Calculations on the Ru–Ru solute pair (both atoms on Al lattice sites) in aluminium (Al) in Fm-3m (4.83 Å pair in a 108-site cell, parent sites 4.88 Å apart, 2 host atoms common to both first shells) with RPBE on rescaled r2SCAN geometries (remark: the same calculation in r2SCAN missed its lab check on indium's pairs in Cu and Ag; the interaction reaches far, so further shells and periodic images may matter; may not be converged with the k-mesh) yield a binding energy (positive for attraction) of 0.072 eV.
Calculations on a C atom (in C8H24MoN4; bonded to 3 H and N; one of 8 alike) of reacted Mo(NMe2)4 (inserted into a surface Si-O bond) on amorphous SiO2 with a surface fluorine density of 4.1 nm⁻² (adsorbed at an areal density of 0.69/nm²) with r2SCAN ΔSCF on r2SCAN+rVV10 geometries (remark: not checked against measurements; one small patch, and a learned potential made the glass; the surface is metastable, as it has a lower form; other products may be lower) yield a C 1s core-level BE shift referenced to C bonded to 3 H and N in the isolated Mo(NMe2)4 precursor of 0.02 eV, an initial-state part of the C 1s shift (relative to C bonded to 3 H and N in gaseous Mo(NMe2)4) of 0.58 eV and a final-state (screening) part of the C 1s shift (relative to C bonded to 3 H and N in gaseous Mo(NMe2)4) of -0.56 eV.